{"compound": "monoclinic Ba2SiP2", "space_group": "P21/c", "method": "HSE06 + SOC", "thermoelectric power of the undoped crystal at 600 K [μV K⁻¹]": -253, "thermoelectric power of the undoped crystal at 900 K [μV K⁻¹]": -230}
{"compound": "monoclinic AgPSe3", "space_group": "C2/m", "method": "HSE06 + SOC", "carrier concentration n = p in the undoped material at 900 K [cm⁻³]": 2.9e+16}
{"compound": "tetragonal Cu4TiSe4", "space_group": "I-42m", "system": "mobile holes (h⁺)", "method": "HSE06 + SOC", "Seebeck coefficient at 300 K and a carrier concentration of 1e+18 cm⁻³ [μV K⁻¹]": 565, "Seebeck coefficient at 300 K and a carrier concentration of 1e+19 cm⁻³ [μV K⁻¹]": 370, "Seebeck coefficient at 300 K and a carrier concentration of 1e+20 cm⁻³ [μV K⁻¹]": 200, "Seebeck coefficient at 300 K and a carrier concentration of 1e+21 cm⁻³ [μV K⁻¹]": 99}
{"compound": "orthorhombic cobalt diarsenide", "space_group": "Pnnm", "method": "HSE06 + SOC", "intrinsic Seebeck coefficient along the c axis at 300 K [μV K⁻¹]": -3, "intrinsic Seebeck coefficient along the c axis at 600 K [μV K⁻¹]": -6, "intrinsic Seebeck coefficient along the c axis at 900 K [μV K⁻¹]": -9}
{"compound": "In2Se3", "space_group": "Imm2", "method": "r2SCAN+rVV10", "Δa/a0 in percent at a ΔV/V0 of 1%": 0.25, "percent change in lattice parameter b per 1% change in volume": 0.29, "percentage change in lattice constant c for a volume change of 1%": 0.46}
{"compound": "normal spinel magnesium orthotitanate", "method": "DFT (r2SCAN)", "Ti–O nearest-neighbor distance [Å]": 1.84, "Mg–O nearest-neighbor distance [Å]": 2.08}
{"compound": "NaBN2H6", "space_group": "P21/c", "system": "electrons", "method": "r2SCAN + SOC", "Seebeck coefficient at 300 K and a carrier concentration of 1e+18 cm⁻³ [μV K⁻¹]": -597, "Seebeck coefficient at 300 K and a carrier concentration of 1e+19 cm⁻³ [μV K⁻¹]": -400, "Seebeck coefficient at 300 K and a carrier concentration of 1e+20 cm⁻³ [μV K⁻¹]": -210, "Seebeck coefficient at 300 K and a carrier concentration of 1e+21 cm⁻³ [μV K⁻¹]": -67}
{"compound": "hexagonal lithium manganese borate", "space_group": "P-6", "method": "r2SCAN+U", "Li phonon band center [cm-1]": 432, "Mn phonon band center [cm-1]": 192, "B phonon band center [cm-1]": 895, "O phonon band center [cm-1]": 483}
{"compound": "orthorhombic CsAlSiO4", "space_group": "Pna21", "method": "DFT (r2SCAN)", "highest linear electro-optical (Pockels) coefficient [pm/V]": 0.49, "max. electro-optic FOM (n³r) [pm/V]": 1.94, "maximum electro-optic figure of merit n³r/ε (ε along the field) [pm/V]": 0.28}
{"compound": "orthorhombic BaGdCuTe3", "space_group": "Cmcm", "system": "evaluated at temperature T = 600 K", "method": "r2SCAN+rVV10", "upper cut-off frequency enclosing 50% of the integrated spectral thermal conductivity κ(ω) [cm-1]": 34, "upper cut-off frequency enclosing 90% of the integrated spectral thermal conductivity κ(ω) [cm-1]": 90}
{"compound": "monoclinic ZrSeS2", "space_group": "P21/m", "method": "r2SCAN+rVV10", "E_hull [meV/atom]": 54, "crystal binding energy relative to isolated atoms [eV/atom]": 5.04, "crystallographic density Dx [g/cm3]": 4.37}
{"compound": "orthorhombic AgCrZrS4", "space_group": "Imma", "method": "DFT (r2SCAN)", "mean on-site force constant Φii of Ag [N/m]": 65, "mean on-site force constant Φii of Cr [N/m]": 156, "mean on-site force constant Φii of Zr [N/m]": 140, "mean on-site force constant Φii of S [N/m]": 136}